formula  symmetry  system  functional  result
zinc-blende BP  F-43m  +3% biaxial strain in the (001) plane  MACE-MPA-0 (machine-learned potential)  E_strain 12.78 meV atom⁻¹; average in-plane stress (tensile positive) 5.922 GPa
orthorhombic GeZr2O6  C222  -  SevenNet-l3i5 (machine-learned potential)  wavenumber of the lowest-lying optical phonon at the Brillouin zone centre (negative if imaginary) 37.71 cm-1